Computed values

## CuGeO3, free-standing 2D crystal
LDA results
largest spin moment on one atom: 0.000 μB

## LaPtI (lanthanum platinum iodide) in P-3m1, free-standing 2D crystal, 2-layer stack
rVV10 results
cleavage energy: 0.3 J/m2

## Co-Cu-Al compound CoCu2Al4 in R-3m, (11-20) slab, 5.5 Å slab
r²SCAN+rVV10 results
net moment: 0.2 μB/atom

## MgY2Rh3 in P-3m1, (10-10) surface, 4.0 Å film
rev-vdW-DF2 results
remark: doubtful
density of states within about 0.2 eV of the Fermi level: 0.564 states/eV per atom

## Y2Co3Ge (yttrium cobalt germanide) in P6_3/mmc, (10-10) slab, 4.5 Å slab
r2SCAN results
remark: doubtful
spin polarisation near the Fermi level: -23.04 %

## Ca2La2Ag8Si7Ge in I4/mmm, short dopant–dopant distance
r2SCAN results
density of states within about 0.4 eV of the Fermi level: 0.268 states/eV per atom
interaction energy of the pair (negative for attraction): -0.019 eV

## SnBiSbTe4 in P2/m, sheet, 2 layers
r²SCAN+rVV10 results
ionization energy: 4.9 eV

## Ba-Sr-Ca compound BaSr8Ca4, (100)-oriented slab, thickness: approx. 7 Å, indexing: ordered cell, substitution: Eu for outermost Ca
PBEsol results
net moment: 1.2 μB/atom

## Nb-Ir-Zn compound Nb3Ir4Zn in P4/mmm, (1 1 0) slab, 10.1 Å slab
HSE06 results
density of states within about 0.2 eV of the Fermi level: 0.683 states/eV per atom

## C15 ZrCo2 in Fd-3m, neutral vacant zirconium site (VZr), 24-site supercell, μ_Co at the Co-rich limit
PBEsol results
defect formation energy: 0.9 eV

## V-Al compound V7Al in R-3m, gallium substituting for aluminum (Ga_Al), 1-in-4 replacement
vdW-DF3-opt1 results
density of states within about 0.4 eV of the Fermi level: 1.324 states/eV per atom

## ZrSeTe, As substituting for Se in a sheet, 1 in 12
r2SCAN results
remark: doubtful
work function: 5.4 eV

## Zr2CoGe (zirconium cobalt germanide) in Pmc2_1
r2SCAN results
volume: 18 Å³/atom

## La-Bi compound LaBi3 in I4/mmm
r2SCAN results
density of states within about 0.2 eV of the Fermi level: 0.679 states/eV per atom
mean Fermi velocity: 7.098 10⁵ m/s

## Ca2Pt3PdGe4 in P-4m2, neutral Ge vacancy (site 1 of 3), 30-atom cell
HSE06 results
density of states within about 0.4 eV of the Fermi level: 0.425 states/eV per atom

## (11-20)-oriented Sr2SbBr surface in R-3m, 11.9 Å slab
LDA results
ionization energy: 3.9 eV

## L12 TiAl3 in Pm-3m, gallium substituting for aluminum (GaAl), 1-in-48 replacement
PBEsol results
substitution energy: 0.0 eV

## CaHgSn, (10-10) film, about 8 Å thick, with Ag for the outermost Hg
HSE06 results
density of states within about 0.2 eV of the Fermi level: 0.391 states/eV per atom

## SrPbTeO6 in P312, neutral strontium self-interstitial (Sr_i), 27-atom supercell, elemental reference states
GAM results
defect formation energy: -2.4 eV

## TiWMo2Si8 (titanium tungsten molybdenum silicide) in P4/mmm
TM results
density of states within about 0.4 eV of the Fermi level: 0.223 states/eV per atom

## Mg-Au compound Mg7Au in Fm-3m, neutral gold antisite on the magnesium site (AuMg) (next to 2 Au and 10 Mg), 64-atom supercell
r2SCAN results
mean outward shift of the defect site's first shell of neighbours: -0.065 Å
largest shift of a host atom: 0.258 Å

## Mg-In-Sn compound MgIn12Sn3 in P4/mmm, neutral tin antisite on the indium site (SnIn) (site 4 of 5), 32-atom supercell
HSE06 results
density of states within about 0.4 eV of the Fermi level: 0.388 states/eV per atom

## Hf-Ga-Bi compound Hf6GaBi2 in P-62m, neutral hafnium antisite on the bismuth site (HfBi), 27-atom supercell, elemental reference states
rev-vdW-DF2 results
remark: doubtful: it includes the strain energy of another functional's geometry
defect formation energy: 2.1 eV

## Sn2AsTe in R3m
PET-MAD-S 1.6 (machine-learned potential) results
elastic constant C11: 62.84 GPa
elastic constant C12: 23.31 GPa
elastic constant C13: 12.58 GPa
elastic constant C33: 30.48 GPa
elastic constant C44: -1.14 GPa